Experimentally, Ti (Im-3m) has a density of 4.32 g/cm³ (β, bcc, high-temperature phase, actual measurement temperature unclear) and a = 3.32 Å (BCC, above 882 C). Calculations on Ti (Im-3m) with DFT (PBEsol) yield a ρ_calc of 4.831 g/cc, a ⟨dNN⟩ of 2.775 angstrom, a lattice parameter a of 3.205 angstrom and a minimum distance from Ti to any other atom of 2.775 angstrom.
Calculations on NbSiC₂ (P6₃mc, No. 186) with DFT (PBEsol) yield a ρ_calc of 4.962 g/cc, a ⟨dNN⟩ of 1.953 angstrom, a lattice parameter a of 3.183 angstrom, a lattice constant c of 11.06 angstrom and a mean distance between the niobium site and the 4 closest atoms of 2.071 angstrom.